First-principles data

- W(110)/a-HfO$_2$/W(110) MIM structure with 6.2 added oxygen atoms per nm², W atom (bonded to 1 H at 1.85 Å, 2 O at 2.14 to 2.18 Å and 6 W at 2.70 to 3.29 Å; bonded to the added H; in the electrode's outer plane) at interstitial H (1.2 Å outside the electrode's outer plane) in a stack: DFT (r2SCAN) (remark: one small model of the interface; the stack has a lower, rebuilt form) Bader atomic charge Q$_B$(W) in the electronic ground state 0.71 e
- rhombohedral perovskite AlLaO$_3$, Al vacancy (VAl), overall spin moment 3 μB when the defect charge is +2, 2 μB when it is +1: hybrid DFT (HSE06) (remark: the same atoms are lower as another defect; the spin is unsure; the carrier changes its orbital on the way; from an extrapolated curve; such barriers missed their lab check, and real ones can be far lower) classical electron capture barrier at charge +2 from the configuration coordinate diagram 2.06 eV, classical thermal barrier for hole capture from the 1D configuration-coordinate model, starting charge state +1 0.06 eV, hole capture barrier from Marcus theory (initial charge state +1) 0.08 eV
- Si(100)-(2×1) fully terminated by H–Si–Si–OH dimers, all oriented the same way along the row, reaction O-H* + Ti(NMe2)4 → O-Ti(NMe2)3* + HNMe2 (first ligand exchange), 1.18 nm² supercell: r2SCAN+rVV10 (remark: so low a frequency is only rough) lower bound for the imaginary frequency ν‡ at the saddle point 46 cm^-1
- amorphous Hf2Si2O5N2, one He atom, at one cell's bottleneck, in a ring of 2 Hf, 2 Si, 1 N and 3 O atoms, centred 1.87 Å from the nearest atom of the undisturbed glass, closest contact He to O 2.06 Å: transition-state theory on r2SCAN+rVV10 (remark: not checked against measurements; a learned potential made the glass; uncertain by an order of magnitude or more; a real film may be far more permeable) log10(P in mol/m/s/Pa) for the given cell, dilute-gas regime, 25 °C -37.4, log10(P in mol/m/s/Pa) for the given cell, dilute-gas regime, 200 °C -28.6, log10(P in mol/m/s/Pa) for the given cell, dilute-gas regime, 400 °C -24.1, log10(P in mol/m/s/Pa) for the given cell, dilute-gas regime, 900 °C -19.6
- the aqueous cleavage of the Ge-Si bond of GeH2(SiH3)-SiH3 (a cluster model of SiGe) by F⁻, 6 further explicit waters, etchant at 1 mol/L, direct path with no adduct: PBE0-D3(BJ)/SMD//B3LYP-D4 (remark: this method missed its lab check) relative Gibbs energy of the pre-reactive complex (25 °C, separated reactants as zero) 19.0 kJ mol⁻¹, ΔG$_{INT1}$ vs. separate reactants (broken bond, new group on the central atom, 25 °C) 163.0 kJ mol⁻¹, Gibbs free energy of the second intermediate (bond cleaved, new group on the central atom) relative to the separated reactants at 25 °C 162.9 kJ mol⁻¹, Gibbs energy ΔG of transition state 3 (hydrogen transfer step) with respect to infinitely separated reactants at 25 °C 162.6 kJ mol⁻¹, ΔG(separated reactants → product complex) at 25 °C 64.3 kJ mol⁻¹
- reaction Ru(acac)(CO)$_2$* → Ru(acac)(CO)* + CO* on Ru(0001), acac: acetylacetonate: harmonic transition-state theory on RPBE//rev-vdW-DF2 (remark: a ligand is bound by another atom than usual) log10(k$_f$/s⁻¹) at 200 °C 13.0, log10(k$_f$/s⁻¹) at 300 °C 13.1, log10(k$_f$/s⁻¹) at 400 °C 13.1
- luzonite Ga$_{0.75}$Al$_{0.25}$As, Pt atom occupying an Al lattice site (PtAl), ordered alloy: DD-RSH-CAM (remark: spin-orbit coupling matters here, and is left out; less sure for a partly filled d or f shell; a lower state may be missing) transition level ε(+1/0) measured from the VBM 0.44 eV, transition level ε(+1/0) measured down from the CBM 1.46 eV, transition level ε(0/-1) measured from the VBM 0.84 eV, transition level ε(0/-1) measured down from the CBM 1.05 eV, transition level ε(-1/-2) measured from the VBM 1.38 eV, transition level ε(-1/-2) measured down from the CBM 0.51 eV
- pristine Ir(111), ordered monolayer of the amine C4H11N (R-NH2 → RNH2*, R = butyl), surface density 3.93 molecules per nm², 1 in each cell: rev-vdW-DF2 (remark: not checked against measurements; a thicker slab probably binds a little more strongly) reaction energy per molecule relative to the uncoated surface and gas-phase molecules (negative = favorable) -1.42 eV, reaction energy per unit area relative to the uncoated surface and gas-phase molecules (negative = favorable) -5.6 eV/nm²
- gaseous Si(NH2)(OMe), name: amido(methoxo)silicon: binary-encounter-Bethe (BEB) theory on G0W0 levels//ωB97X-D3(BJ) (remark: this method missed its lab check) maximum total ionisation cross section by electron impact 11.0 Å²
- rhombohedral BaTiO3 [R3m], Rh on Ba's site: DFT (r2SCAN) (remark: this charge state isn't settled) minimum Rh–O interatomic distance in charge state +3 1.89 Å, off-center displacement of Rh (charge state +3) 1.02 Å
- pristine Pd(111), C atom (bonded to H, N and C, and to Pd of the surface; one of 2 alike) of intact adsorbed pyridine, adsorption density 0.95 nm⁻²: r2SCAN ΔSCF on r2SCAN+rVV10 geometries (remark: its lab check passed, but had no case like this) C 1s core-level binding energy relative to E$_F$ (calibrated against one experimental peak) 284.84 eV
- TiCl$_4$ adsorbed on the Al-terminated Al$_3$Ti(110) surface pre-covered by 10.0 Cl nm⁻², surface cell area 1.4 nm²: r2SCAN+rVV10//rev-vdW-DF2 (remark: the same calculation in rev-vdW-DF2 missed its lab check on clean surfaces; the surface itself rearranges; an adsorbed state may be short-lived; the layer has a lower arrangement that the search missed; may include a further rebuilding of the surface; it binds differently on the clean surface) ΔE$_{ads}$ relative to the clean surface (positive = weaker adsorption) 2.06 eV
- single F atom inserted into amorphous Ti$_{47}$N$_{33}$O$_{20}$, in one simulation cell, at the highest saddle point of the most favorable long-range diffusion path, 1.94, 1.97 and 2.01 Å from neighboring Ti atoms: DFT (r2SCAN) (remark: a learned potential made the glass) Bader atomic charge q(F) -0.81 e, approximate partial molar volume of fluorine (per atom) 14.0 Å3, change in the cell's magnetic moment on adding F 1.26 Bohr magnetons, largest shift in a host atom's position (one oxygen atom) 0.72 Å
- second reaction intermediate of aqueous-phase cleavage of Si(OH)$_3$-Si(SiH$_3$)$_3$, a silicon cluster model, at the Si-Si bond by the HF$_2$⁻ anion, 3 further explicit waters, etchant at 1 mol/L, associative path; at this point: with the bond broken and a new group on the center: ωB97M-V/SMD//B3LYP-D4 central Si atomic charge (IAO) 1.99 e, IAO charge on the leaving Si -0.52 e, Wiberg bond order of the new Si–F bond 0.61
- baddeleyite (ZrO$_2$), Y atom occupying a Zr lattice site paired with a La atom occupying a Zr lattice site (YZr–LaZr), charge -1, spin 1/2, about C1 symmetry, nucleus: Y with 7 O at 2.16 to 2.48 Å, part of the defect, 2.17 Å from the atom with the most spin: DD-PBE0 on HSE06 geometries (remark: this charge is never the stable one) Voronoi spin population of the atom -0.008 electrons
- Ni(tmeda)Cl2 adsorbed on Al-terminated Ni2Al3(10-11), tmeda: tetramethylethylenediamine: r2SCAN+rVV10//rev-vdW-DF2 (remark: the same calculation in rev-vdW-DF2 missed its lab check; may be bound too weakly, as this method favours another spin) adsorption energy E$_{ads}$ (negative = bound) -4.47 eV, E$_{form}$ (ref. Ni(s), CH$_4$(g), NH$_3$(g), HCl(g), H$_2$(g)) 0.61 eV